Calculated properties

[CHGNet 0.3.0 (machine-learned potential)] Ti4C3N in R-3m, -3% biaxial strain in the (0001) plane: atomic volume = 9.7 A^3/atom
[SevenNet-0 (machine-learned potential)] In3BN4 in Pm: atomic volume = 13.4 A^3/atom